formula; symmetry; case; theory; remark; result
H_i in a-In-Zn-O (In:Zn = 5:1); -; sample #2 (174 atoms), Fermi level at the CBM, relative to ½H2; HSE06; "a learned potential made the glass; the activation energy is too high, to judge by measurements"; ΔEf(min) + ΔEm(long-range) for charge state +1 -0.46 eV
H⁻ + InFCl⁺ ion-pair channel of gas-phase InHFCl under electron impact; -; -; r2SCAN-D4//ωB97X-D3(BJ); not checked against measurements; thermochemical threshold at 0 K 10.70 eV
amorphous SiO2 with 4.1×10¹⁴ OH/cm²; -; "bis(ethylcyclopentadienyl)ruthenium adsorbed on a full inhibitor layer of butyl(dimethylamino)dimethylsilane (bound by SiMe2(nBu)(NMe2) + H* → SiC6H15* + C2H7N; 2.1 per nm²), less one molecule per cell,, 1.45 nm² of surface per supercell"; ωB97M-V//r2SCAN+rVV10; "not checked against measurements; one patch of a glass that a learned potential made; the slab has a lower form"; molecular adsorption energy, E(surface + molecule) − E(surface) − E(molecule) -1.24 eV
clean copper (111) surface; -; "reaction AlMe2(OiPr) → C5H12AlO* + H* (by C-H scission; AlMe2(OiPr) = isopropoxodimethylaluminium) at a full inhibitor layer of butanethiol (bound by BuSH → C4H9S* + ½ H2; 6.1 per nm²), 1.48 nm² of surface per supercell"; r2SCAN+rVV10; "not checked against measurements; a surface atom is drawn up, over an unknown barrier; from a constrained structure, not a true saddle"; "ΔE‡ relative to the separated reactants 2.81 eV; activation energy from the adsorbed state 3.18 eV; change in transition-state energy on inhibition, inhibited minus uninhibited, most favourable site on each surface 3.55 eV"
PtAl; P2_13, no. 198; randomly distributed Al vacancies, Al-site fraction 12%, overall site fraction 6.2/100; PBEsol; -; "density ρ 12.9 g/cm3; volumetric strain with respect to the ideal crystal with an equal number of sites (error bar of at least 0.5 percentage points) -2.6 %"
interstitial fluorine in amorphous indium gallium zinc oxide (In:Ga:Zn = 1:3:2); -; fluoride site in the -1 state, F–cation distances 1.98 Å (Ga) and 2.37 Å (In), EF at the CB edge, ref. ½F2; HISS; "a learned potential made the glass; not checked against measurements; one site in one model"; energy of formation for charge state -1 -3.54 eV
Al2Lu; Fd-3m; 0.2 at.% excess Al; r2SCAN + transition-state theory with r2SCAN vibrations; "this method missed its lab check on diffusion in compounds; a lower path may exist"; "diffusion activation energy Q at 300 °C for net transport of entire formula units (not tracer diffusion) 2.32 eV; log10[Df.u. (cm² s⁻¹)] for net mass transport of complete formula units, not tracer diffusion, at 100 °C -36.4; log10[Df.u. (cm² s⁻¹)] for net mass transport of complete formula units, not tracer diffusion, at 300 °C -25.7; log10[Df.u. (cm² s⁻¹)] for net mass transport of complete formula units, not tracer diffusion, at 400 °C -22.5; Arrhenius prefactor of the formula-unit diffusivity for net mass transport, non-tracer 5e-06 cm²/s; activation volume ΔV* of the net-transport diffusion coefficient of complete formula units (not a tracer coefficient) 1.14 atomic volumes"
amorphous oxide with a metal composition of In:Ga:Zn = 3:2:1; -; "O atom (bonded to 3 In; 2.87 Å from the defect) at an O vacancy (charge 0; the missing O was bonded to 2 In and 1 Ga; nearest metals In at 1.7 Å, In at 1.8 Å, Ga at 2.4 Å, In at 3.0 Å and Ga at 3.4 Å)"; HSE06 on r2SCAN geometries; "such values missed their lab check; a learned potential made the glass"; C_Q(¹⁷O) 4.85 MHz